DFT results

| Formula | Case | Method | Remark | Result |
|---|---|---|---|---|
| monoclinic (P21/c) ZrO2 with Al on 6.25% of the cation sites and Ta on 6.25% of the cation sites | stress-free, one quasi-random Zr28Al2Ta2O64 cell | DFT-HSE06 | not checked against measurements | theoretical band gap (counting any defect levels) 5.22 eV |
| amorphous multicomponent oxide with In, Ga and Zn cations in a mole ratio of 2:1:2 | In atom (neighbours O at 2.03, 2.19, 2.23, 2.33 and 2.42 Å; H at 1.88 Å; nearest metal Ga at 2.96 Å; 1.88 Å from the defect) at an O vacancy holding one H (charge -1; as H on metal; the missing O was bonded to 3 In and 1 Ga; nearest metals Ga at 1.6 Å, In at 2.2 Å, In at 2.4 Å, In at 2.5 Å and Ga at 3.4 Å) | LAK on r2SCAN geometries | such values missed their lab check, which had only other elements; a learned potential made the glass; the structure isn't a minimum in HSE06; it may ionize in a larger cell; metals trap two of the electrons, and in HSE06 such forms are almost never as stable as charge +1 | quadrupole coupling C_Q of ¹¹⁵In -175 MHz; field-gradient asymmetry η 0.51 |
| gas-phase electron-impact dissociative ionization e + WF<sub>3</sub>(OH) → WF<sub>3</sub>⁺ + OH + 2e | - | ωB97M-V//ωB97X-D3(BJ) | not checked against measurements; a ground state's spin is unsure; spin-contaminated | thermochemical threshold energy at 0 K 13.00 eV |
| Si–Si hydrolysis of Si(OH)<sub>3</sub>-SiH<sub>3</sub> (silicon cluster model, aqueous, HF-assisted) | 3 additional explicit H₂O, etchant at 1 mol L⁻¹, alternative pathway (associative) rather than the lowest found | LC-ωPBE-D3(BJ)/SMD//B3LYP-D4 | this method missed its lab check; a structure keeps a stray imaginary mode | Gibbs energy barrier at 25 °C (largest rise from the reactants or any minimum reached first) 124.8 kJ/mol |
| homogeneous gas reaction in which Ru(CO)<sub>3</sub> oxidatively adds SiH<sub>2</sub>Cl<sub>2</sub> to afford Ru(SiH<sub>2</sub>Cl)Cl(CO)<sub>3</sub> | - | ωB97M-V//ωB97X-D3(BJ) | this method missed its lab check on transition metals' reaction enthalpies | reaction enthalpy at 298 K -177.8 kJ/mol; Gibbs energy of reaction at 100 °C and 1 bar -113.2 kJ/mol; Gibbs energy of reaction at 200 °C and 1 bar -94.9 kJ/mol; Gibbs energy of reaction at 300 °C and 1 bar -76.7 kJ/mol; Gibbs energy of reaction at 400 °C and 1 bar -58.5 kJ/mol |
| the reaction SiH3I* → SiH2I* + H* on Ni/Si-terminated NiSi(111) | - | rev-vdW-DF2 | not checked against measurements | reaction energy (each species adsorbed separately) -1.25 eV |
| HfO2 | recoiling O atom, monoclinic baddeleyite structure, axes a < b < c, β = 99°, bonded to 3 Hf, 192-atom cell at 0 K, kicked about 3° off the line of one of its bonds, towards that neighbour, 3° from pointing at a bonded neighbour, 68° from the c axis, on a line that passes 0.1 Å from the Hf atom 2.0 Å ahead, one trajectory after a recoil of 35.7 eV | RPBE on r2SCAN geometries | not checked against measurements | energy stored in the relaxed damage 4.80 eV |
| the reaction CHCHO* → C2H2* + O* on Cu(111) | - | rev-vdW-DF2 | not checked against measurements | reaction energy (each species adsorbed separately) 0.56 eV |
| gaseous GaH2Et | name: ethyldihydridogallium | ωB97M-V//ωB97X-D3(BJ) | - | Ga 4p share of the extra electron's orbital in the relaxed anion 74 %; Ga 4s share of the extra electron's orbital in the relaxed anion 11 %; H 1s share of the extra electron's orbital in the relaxed anion 7 %; share of the extra electron's orbital in the relaxed anion that lies outside the free atoms' occupied shells 4 %; root-mean-square radius of the extra electron's orbital in the relaxed anion 2.2 Å |
| bare Ru(0001) | C atom (in C13H17HfO; bonded to H, 2 C and Hf, and to Ru of the surface; one of 2 alike) of reacted Hf(MeCp)2Me(OMe) (split into C13H17HfO (on Ru) and CH3 (on Ru)), coverage 0.63 per nm² | r2SCAN on r2SCAN+rVV10 geometries | other products may be lower | Bader charge of C (ground state) -0.32 e; Bader charge of C (with the core hole, counting its charge) -1.30 e; adsorbate's gain of Bader electrons with the core hole (which overstates the charge transfer) 0.70; range of the initial-state C 1s shifts over the like atoms (highest less lowest) 0.11 eV |
| regular Al-O bond near the interface of Al2O3 on As-terminated In0.5Ga0.5As(001) | 1.0 Å into the amorphous Al2O3 from interface 1, the upper As-terminated (001) face of In0.5Ga0.5As against Al2O3, total charge 0, reaction: Al-O + H2 → Al-H + H-O | HISS | one path at one site in one model; the bonds that change differ from those named; not checked against measurements | energy of the initial state relative to the neutral site alone and H2 in the gas 0.12 eV; energy of the transition state relative to the neutral site alone and H2 in the gas 2.26 eV; energy of the final state relative to the neutral site alone and H2 in the gas 2.06 eV |
| an isolated pair of neutral He and Mg atoms | lowest electronic state found, relative to the separate atoms | scalar-relativistic CCSD(T) | not checked against measurements | interaction energy (0.25 Å apart) 395.3 eV; interaction energy (0.3 Å apart) 273.1 eV; interaction energy (0.35 Å apart) 200.1 eV; interaction energy (0.4 Å apart) 154.0 eV; interaction energy (0.45 Å apart) 122.4 eV; interaction energy (0.5 Å apart) 98.66 eV |